reaction Rh(acac)(cod)* → Rh(acac)* + cod* on Rh(111) precovered with 5.7 NH per nm², 1.57 nm² cell, acac: acetylacetonate, cod: 1,5-cyclooctadiene | harmonic transition-state theory on RPBE//rev-vdW-DF2 (remark: only an estimate, as no saddle converged; may be too fast, as any rise to the separated fragments isn't counted; the reactant is unbound in this method, so this means little) | log10 of the forward rate constant in s⁻¹ at 200 °C -10.8 | log10 of the forward rate constant in s⁻¹ at 300 °C -6.3 | log10 of the forward rate constant in s⁻¹ at 400 °C -3.1
reaction Ru(acac)2(CO)2* → Ru(acac)2(CO)* + CO* on Ru(10-15) precovered with 5.9 NH per nm², 1.69 nm² cell, acac: acetylacetonate | harmonic transition-state theory on rev-vdW-DF2 (remark: this method missed its lab check on clean surfaces' barriers; the layer rearranges into a higher form than its reference, and a lower one may exist; the search may have missed a lower arrangement of the layer; the barrier may be far too high, as the top wasn't joined to the reactant; no saddle, as the path falls straight to the products; may be too fast, as any rise to the separated fragments isn't counted) | log10 of the forward rate constant in s⁻¹ at 200 °C 7.6 | log10 of the forward rate constant in s⁻¹ at 300 °C 8.2 | log10 of the forward rate constant in s⁻¹ at 400 °C 8.7 | log10(reaction probability per collision from the gas) at 300 °C, site blocking by the layer ignored 0.0
reaction IrCp(CO)2* + O* → IrCp(CO)* + CO2* on Ir(211) precovered with 7.7 O per nm², in-plane cell area 1.82 nm² | harmonic transition-state theory on RPBE//rev-vdW-DF2 (remark: an adsorbed state may be short-lived; the barrier may be too low, as DFT didn't follow the whole path; DFT didn't follow the whole path; may be too fast, as any rise to the separated fragments isn't counted) | 200 °C forward rate constant per site at unit coverages, log10(k/s⁻¹) -9.1 | 300 °C forward rate constant per site at unit coverages, log10(k/s⁻¹) -5.3 | 400 °C forward rate constant per site at unit coverages, log10(k/s⁻¹) -2.6